Simulation summary

Formula; Space group; Case; Functional; Lowest zone-center optical phonon frequency (negative if imaginary) [cm^-1]
ε-FeSi; P2₁3, cubic; pressurized to 2 GPa; MACE-MPA-0 (machine-learned potential); 184.2